DFT results

Calculations on monoclinic Ba₂Zr₃S₈ (C2/m) with HSE06 yield a calculated band gap of 2.38 eV.

Calculations on monoclinic SrLaYHfO₆ (P2₁) with HSE06 yield a calculated band gap of 6.29 eV.

With r²SCAN+U, we obtain for tetragonal FeF₃ (I4₁/amd) a calculated band gap of 3.69 eV.

With r²SCAN+rVV10, we obtain for LiGeSe (C2/c) a calculated band gap of 0.00 eV.

Calculations on triclinic Nb₉VO₂₅ (P-1) with HSE06 yield a calculated band gap of 3.57 eV.

With r²SCAN, we obtain for orthorhombic LiMnPo₂ (Pnnm) a calculated band gap of 0.00 eV.

With HSEsol, we obtain for Na2W4O13 (P-1) a calculated band gap of 4.51 eV.

With HSE06, we obtain for trigonal Bi₄B₁₈SeS₁₇ (P-3m1) a calculated band gap of 0.56 eV.

Calculations on MgSb2Te4 (P-3m1) with r²SCAN+rVV10 yield a calculated band gap of 0.62 eV.

Calculations on IrZn2Sb (Pnma) with r²SCAN+rVV10 yield a calculated band gap of 0.00 eV.

Calculations on orthorhombic K₂MnTe₂ (Ibam) with HSE06 yield a calculated band gap of 3.30 eV.

With r²SCAN, we obtain for rhombohedral Ba₄Zr₃Sn₅O₂₀ (R-3m) a calculated band gap of 3.43 eV.

Calculations on Cu2Sc2O5 (P21/m) with r²SCAN+U yield a calculated band gap of 1.03 eV.

With r²SCAN+U+rVV10, we obtain for triclinic YBiCoO₆ (P-1) a calculated band gap of 0.31 eV.

Calculations on monoclinic CaZnUO₅ (P2₁/c) with r²SCAN yield a calculated band gap of 2.31 eV.

With HSE06, we obtain for monoclinic SrS₃O₉ (C2) a calculated band gap of 4.27 eV.

Calculations on monoclinic TiSeF₈ (P2₁/c) with r²SCAN+rVV10 yield a calculated band gap of 4.63 eV.

With r²SCAN0, we obtain for Li2BeCl4 (Pnma) a calculated band gap of 9.06 eV.

With GW (G0W0@HSE06), we obtain for hexagonal Rb₃SeS₂ (P-62m) a calculated band gap of 3.72 eV.

Calculations on K6CdP2Te (R-3m) with HSE06 yield a calculated band gap of 1.67 eV.

Calculations on monoclinic PdTi₂S₄ (C2/m) with r²SCAN+rVV10 yield a calculated band gap of 0.00 eV.

Calculations on LiAg2F6 (C2/c) with HSEsol yield a calculated band gap of 2.21 eV.

Calculations on trigonal Ca₂MgCdAs₂I₂ (P3m1) with HSE06 yield a calculated band gap of 2.02 eV.

Calculations on stannite Cu₂ZnSiS₄ with HSE06 yield a calculated band gap of 2.53 eV. In experiments on Cu2ZnSiS4 (wurtz-stannite, Pmn21), the band gap is 2.97 eV (300 K, indirect).

With r²SCAN, we obtain for cubic TiPdAuIn (F-43m) a calculated band gap of 0.00 eV.

Calculations on orthorhombic InPaO₄ (Pbcn) with HSE06 yield a calculated band gap of 4.88 eV.

Calculations on tetragonal LaRhB (P4/nmm) with r²SCAN yield a calculated band gap of 0.00 eV.

With HSE06, we obtain for K3HSe2O8 (C2/m) a calculated band gap of 5.90 eV.

With r²SCAN, we obtain for rhombohedral Ti₅Mn₄ (R-3) a calculated band gap of 0.00 eV.

Calculations on Ni2O(AsO4) (C2/c) with r²SCAN+U yield a calculated band gap of 0.00 eV.

With r²SCAN, we obtain for triclinic HgSiSF₆ (P-1) a calculated band gap of 0.98 eV.

With HSE06, we obtain for cubic B₂S₃ (I2₁3) a calculated band gap of 3.61 eV. When B2S3 (phase not stated) is measured, the band gap is 3.7 eV.